First-principles data

MACE-MPA-0 (machine-learned potential) predicts that Ni2Pd2GeSi3 (Pm) ((001) in-plane biaxial strain of -1%) has an energy relative to the unstrained cell of 1.758 meV/atom and a mean in-plane stress, positive in tension of -2.085 GPa.

EAM (force field) predicts that TiTaMo2 (Imm2) (+3% biaxial strain in the (100) plane, other dimensions held) has an energy relative to the unstrained cell of 36.27 meV/atom and a mean in-plane stress, positive in tension of 10.94 GPa.

DFT-LDA predicts that Ta2O5 (Cmmm) ((010)-plane biaxial strain: -1.5%, cell clamped out of plane) (remark: doubtful) has an energy relative to the unstrained cell of 12.94 meV/atom.

MACE-MPA-0 (machine-learned potential) gives a 2D sheet of MoWO6 (uniaxial strain of +1.2% parallel to the shortest primitive vector) an energy relative to the unstrained cell of 1.318 meV/atom and a uniaxial stress, positive in tension of 1.955 N/m.

CHGNet 0.3.0+D3(BJ) (machine-learned potential) predicts that LuLiCs2Cl6 (R-3m) ([11-20] axis strained by +2.4%, remaining dimensions unchanged) has an energy relative to the unstrained cell of 1.689 meV/atom and a uniaxial stress, positive in tension of 0.759 GPa.

SevenNet-l3i5+D3(BJ) (machine-learned potential) gives NiCs2O2 (I4/mmm) ((001)-plane biaxial strain: -2.4%, cell clamped out of plane) an energy relative to the unstrained cell of 4.856 meV/atom and a mean in-plane stress, positive in tension of -1.299 GPa.

GGA-PBEsol predicts that rocksalt HfN (Fm-3m) ((111) in-plane biaxial strain of +3.6%) (remark: doubtful) has an energy relative to the unstrained cell of 39.55 meV/atom.

GGA-PBEsol gives a 2D sheet of CdSnSSe (both in-plane lattice constants changed by +0.8%) an energy relative to the unstrained cell of 0.259 meV/atom and a mean in-plane stress, positive in tension of 0.231 N/m.

PET-OMAD-S (machine-learned potential) predicts that ZrCu2P2 (P-3m1) ([0001] axis strained uniaxially by +2.4%) has an energy relative to the unstrained cell of 4.348 meV/atom and a uniaxial stress, positive in tension of 3.799 GPa.

GGA-PBE predicts that cubic diamond (C) ((111) in-plane biaxial strain of +0.5%) has an energy relative to the unstrained cell of 0.657 meV/atom and a mean in-plane stress, positive in tension of 6.181 GPa.

SevenNet-l3i5 (machine-learned potential) gives Ni4GeSi3 (R3) (-1% biaxial strain in the (0001) plane) an energy relative to the unstrained cell of 0.877 meV/atom and a mean in-plane stress, positive in tension of -1.169 GPa.

MACE-MPA-0 (machine-learned potential) predicts that ZnSiO3 (R32) ([0001] axis strained by -3%, remaining dimensions unchanged) has an energy relative to the unstrained cell of 10.79 meV/atom and a uniaxial stress, positive in tension of -12.74 GPa.

MACE-MPA-0 (machine-learned potential) gives CoNaF4 (Cmmm) ((001) in-plane biaxial strain of -1%) an energy relative to the unstrained cell of 0.664 meV/atom and a mean in-plane stress, positive in tension of -0.775 GPa.

BLYP predicts that 8H-SiC ((0001) in-plane biaxial strain of +2%) has an energy relative to the unstrained cell of 13.54 meV/atom and a mean in-plane stress, positive in tension of 9.918 GPa.

GGA-PBEsol gives Ga5P4As (R3m) (under +4.5% shear between [0001] and [1-100]) an energy relative to the unstrained cell of 5.741 meV/atom and a shear stress of 1.905 GPa.

rigid-ion Morse (force field) gives SnSiGe2O8 (P-1) ((001) in-plane biaxial strain of +1%) an energy relative to the unstrained cell of 2.833 meV/atom and a mean in-plane stress, positive in tension of 4.555 GPa.

GGA-PBEsol predicts that BiK3O3 (P213) ((111) in-plane biaxial strain of -1.5%) has an energy relative to the unstrained cell of 1.226 meV/atom and a mean in-plane stress, positive in tension of -0.557 GPa.

SevenNet-0 (machine-learned potential) gives Co4CdCaO8 (F-43m) ((001)-plane biaxial strain: +2%, cell clamped out of plane) an energy relative to the unstrained cell of 1.213 meV/atom and a mean in-plane stress, positive in tension of 0.061 GPa.

DFT-LDA predicts that 3R-MoS2 (R3m) ([11-20] axis strained uniaxially by +3.6%) has an energy relative to the unstrained cell of 13.71 meV/atom and a uniaxial stress, positive in tension of 6.964 GPa.

EAM (force field) gives CoPt2Ni (Pmmm) (-1.5% biaxial strain in the (100) plane) an energy relative to the unstrained cell of 5.008 meV/atom and a mean in-plane stress, positive in tension of -4.168 GPa.

PET-OMAD-S (machine-learned potential) gives wurtzite GaAs ([11-20] axis strained uniaxially by +1.2%) an energy relative to the unstrained cell of 0.924 meV/atom and a uniaxial stress, positive in tension of 1.107 GPa.

EAM (force field) predicts that L11 CuNi (R-3m) ((0001) in-plane biaxial strain of -2.4%) has an energy relative to the unstrained cell of 15.45 meV/atom and a mean in-plane stress, positive in tension of -9.689 GPa.

PET-MAD-S 1.6 (machine-learned potential) gives pyrite-type MgO2 ((110) in-plane biaxial strain of +1%) an energy relative to the unstrained cell of 1.600 meV/atom and a mean in-plane stress, positive in tension of 2.692 GPa.

GFN1-xTB (tight binding) gives Al5Ga3As8 (P3m1) ((11-20) in-plane biaxial strain of +1.2%) an energy relative to the unstrained cell of 2.404 meV/atom and a mean in-plane stress, positive in tension of 1.421 GPa.

PET-MAD-S 1.6 (machine-learned potential) gives GeSi2 (C2/m) ((001) in-plane biaxial strain of -1.5%) an energy relative to the unstrained cell of 4.883 meV/atom and a mean in-plane stress, positive in tension of -2.498 GPa.

PET-OMat-S (machine-learned potential) gives Ni3Fe3C2 (C2) ([001] axis strained uniaxially by -3%) an energy relative to the unstrained cell of 5.257 meV/atom and a uniaxial stress, positive in tension of -5.599 GPa.

PET-OMat-S (machine-learned potential) predicts that CoF2 (P42/mnm) ((001) in-plane biaxial strain of -4.5%) has an energy relative to the unstrained cell of 22.48 meV/atom and a mean in-plane stress, positive in tension of -6.935 GPa.

PET-OMat-S+D3(BJ) (machine-learned potential) predicts that Cd5Se3Te2 (Imm2) (under +2.25% shear between [100] and [001]) has an energy relative to the unstrained cell of 1.007 meV/atom and a shear stress of 0.457 GPa.

DFT-LDA predicts that h-BN (P63/mmc) ([0001] axis strained by +1.5%, remaining dimensions unchanged) has an energy relative to the unstrained cell of 0.274 meV/atom and a uniaxial stress, positive in tension of 0.660 GPa.

PET-MAD-S 1.6+D3(BJ) (machine-learned potential) gives Be3Cd3SSe5 (P3m1) ((0001)-plane biaxial strain: -4.5%, cell clamped out of plane) an energy relative to the unstrained cell of 38.64 meV/atom and a mean in-plane stress, positive in tension of -6.969 GPa.

GGA-PBE gives GeSi2O6 (C222) ((001) in-plane biaxial strain of +1.6%) (remark: doubtful: it includes the strain energy of another functional's geometry) an energy relative to the unstrained cell of -1.981 meV/atom.

rev-vdW-DF2 gives MoWSn2S8 (Pmm2) ((100) in-plane biaxial strain of -1.5%) (remark: doubtful: it includes the strain energy of another functional's geometry) an energy relative to the unstrained cell of 0.663 meV/atom.